Crystal & Space group & Case & measured & Theory & Remark & Result \\
\hline
ScCu$_{2}$InO$_{4}$ & P$\bar{3}$m1, #164 & neutral In vacancy, under -1% of biaxial strain in the (0001) plane, 32-atom cell & - & r2SCAN meta-GGA & - & calculated widest band gap in the vicinity of the Fermi level 1.702 eV; calculated HOMO-LUMO gap 0.000 eV \\
AlN & F-43m & (110) surface, 12.4 Å film & AlN (wurtzite, P63mc): electron affinity = 1.9 eV (298 K) & r²SCAN+D3(BJ) & - & conduction band minimum below the vacuum level 2.59 eV \\
BiSbSe$_{3}$ & R3m, #160 & ultrathin sheet, 3 layers & - & HSE06 hybrid DFT & doubtful & conduction band minimum below the vacuum level 4.92 eV \\
(100) HfZrGe$_{2}$ surface & Pmmn, #59 & 6.0 Å film & - & DFT (PBE) & - & electronic density of states near the Fermi level (within about 0.2 eV) 0.756 states/eV per atom \\
4H-SiC & P63mc & (10-10) surface, 5.3 Å film, hydrogen-capped & bulk SiC (4H, P63mc): band gap = 3.27 eV (indirect, exciton gap) & HSE06@PBE & - & calculated bandgap 4.21 eV \\
(100) IrSbS surface & Pmn2$_{1}$, #31 & 3.8 Å film & - & DFT-LDA & - & surface energy σ 1.13 J/m² \\
Ta$_{2}$NbCN$_{2}$ & Amm2, #38 & - & - & DFT (PBE) & - & ΔH$_{f}$ -0.91 eV atom⁻¹ \\
(11$\bar{2}$0) CoCu surface & P$\bar{6}$m2, #187 & 3.7 Å film & - & DFT (PBE) & - & ⟨d$_{NN}$⟩ 2.348 Å; extent of the slab's atomic coordinates along the surface normal 2.473 Å; minimum interatomic distance 2.153 Å \\
(100) ScNbSi$_{2}$ surface & Pmn2$_{1}$, #31 & 3.7 Å film & - & DFT (PBEsol) & - & surface energy σ 2.01 J/m² \\
Zn$_{5}$C$_{2}$Te & P31m, #157 & neutral C vacancy, under -2% of biaxial strain in the (0001) plane (on the ordered crystal's own axes), 24-atom cell, from the pure elements & - & WC & - & energy of formation 0.46 eV \\
(11$\bar{2}$0) In$_{3}$PAsSb surface & P3m1, #156 & 8.7 Å film & - & DFT (PBEsol) & - & ionization potential (IP) 4.87 eV \\
ScInN2 & C2/m & (100) surface, 9.7 Å film & - & DFT (PBEsol) & - & E$_{vac}$ − E$_{F}$ 4.05 eV \\
CeAl2 & Fd-3m & neutral Al-on-Ce antisite, 24-atom cell & - & DFT (PBEsol) & - & net spin magnetic moment per cell 3.413 Bohr magnetons; maximum site-projected spin moment 0.429 Bohr magnetons \\
cuprite Cu$_{2}$O & - & - & formation enthalpy = -167 kJ/mol (Cu2O type, 298 K) & MS2 & doubtful: it includes the strain energy of another functional's geometry & ΔH$_{f}$ -0.28 eV atom⁻¹ \\
Sb$_{8}$SeS$_{11}$ & Pm, #6 & - & - & DFT-LDA & - & effective mass of electrons 0.45 m_e \\
Th$_{2}$Al & - & film with its surfaces parallel to the (101) planes, about 11 Å thick, with Sc for the outermost Th & - & DFT (PBEsol) & - & E$_{vac}$ − E$_{F}$ 3.49 eV \\
(110) Ti$_{2}$CuAl surface & Pmmm, #47 & 9.2 Å film & - & r2SCAN meta-GGA & - & ⟨d$_{NN}$⟩ 2.653 Å; extent of the slab's atomic coordinates along the surface normal 7.210 Å; minimum interatomic distance 2.624 Å \\
ZrPCl & P3m1, #156 & ultrathin sheet, 3 layers & - & DFT-LDA & doubtful & ionization potential (IP) 4.76 eV \\
rock-salt SnSe & Fm-3m & - & SnSe (Pnma): shear modulus = 9.7 GPa (ultrasonic pulse echo); SnSe (α, Pnma): Young's modulus = 39 GPa, Poisson's ratio = 0.22 & PET-MAD-S 1.6 (machine-learned potential) & - & G$_{H}$ 25.96 GPa; isotropic Young's modulus in the Voigt–Reuss–Hill (VRH) scheme 66.48 GPa; c$_{11}$ 118.1 GPa; c$_{12}$ 16.60 GPa; c$_{44}$ 16.00 GPa; Poisson's ratio (Hill) 0.280 \\
NbMoS$_{2}$Se$_{2}$ & P$\bar{6}$m2, #187 & neutral Mo-on-Nb antisite defect, 24-atom cell & - & r²SCAN+D3(BJ) & - & average outward displacement of the defect's nearest neighbors -0.034 Å; maximum host-atom displacement Δr$_{max}$ 0.049 Å \\
La$_{2}$OSe$_{2}$ & P2$_{1}$/c, #14 & - & - & HSE06 hybrid DFT & - & calculated bandgap 3.00 eV \\
(100) RuCoNiSi$_{6}$ surface & Imm2, #44 & 5.7 Å film & - & DFT (PBE) & - & surface energy σ 1.43 J/m² \\
3R-MoS$_{2}$ & R3m, #160 & ultrathin sheet, 2 layers & MoS2 (P63/mmc): electron affinity = 4 eV & DFT-LDA & doubtful & conduction band minimum below the vacuum level 4.37 eV \\
(101) TaP$_{4}$ surface & P4/mmm, #123 & 10.8 Å film & - & DFT (PBEsol) & - & surface energy σ 0.98 J/m² \\
ordered Ba0.5Sr0.5HfO3 & No. 65 & - & - & DFT (PBE) & - & density 7.778 g/cm^3; ⟨d$_{NN}$⟩ 2.236 Å; a 8.308 Å; b lattice parameter 8.344 Å; c lattice constant 4.175 Å; average bond length from Hf to its 5 closest atoms 2.087 Å \\
Mg2Zn3S3Se2 & R3m & (11-20) surface, 3.9 Å film & - & PW91 & - & calculated smallest direct gap 3.304 eV \\
α-quartz GeO2 & P3221 & - & - & mBJ & - & effective mass of electrons 0.53 m_e \\
AlTaO$_{4}$ & Pbcn, #60 & substitutional W on the Ta site, 1 in 8 & - & r²SCAN+D3(BJ)-ATM & - & net spin magnetic moment per cell 1 Bohr magnetons; maximum site-projected spin moment 0.423 Bohr magnetons \\
(101) L10 NiPt surface & - & 13.0 Å film & - & DFT (PBE) & - & surface energy σ 1.67 J/m² \\
(110) AlSb surface & F$\bar{4}$3m, #216 & 8.7 Å film & electron affinity = 3.65 eV (single crystal, (110) face, photoelectric threshold minus gap) & DFT (PBEsol) & - & conduction band minimum below the vacuum level 4.24 eV \\
(001) HfO$_{2}$ surface & Pbca, #61 & 15.3 Å film & HfO2 (phase not stated): electron affinity = 2.5 eV & DFT (PBEsol) & - & conduction band minimum below the vacuum level 3.55 eV \\
ScGe$_{2}$SbSe$_{5}$ & P3m1, #156 & - & - & r2SCAN meta-GGA & doubtful: it includes the strain energy of another functional's geometry & ΔH$_{f}$ -0.67 eV atom⁻¹ \\